Simulation summary

decomposition of SiH3Cl* to SiH2Cl* + H* over silicon-terminated tetragonal MoSi2(112) with preadsorbed bromine (6.5 atoms/nm²), in-plane cell area 1.24 nm²
functional: rev-vdW-DF2
remark: this method missed its lab check on clean surfaces' barriers; the surface itself rearranges; the layer rearranges into a higher form than its reference, and a lower one may exist; the layer has a lower arrangement that the search missed; the barrier may be too high, as the path starts above the reactants' lowest state
reverse activation barrier from the separately adsorbed products: 0.89 eV

AlInP2 (P-4m2, tetragonal), Sr replacing Al
functional: r²SCAN with HSE06 band edges
remark: such peaks were too low in GaN; this method missed its lab check on levels
emission peak if radiative (electron capture at charge 0): 1.46 eV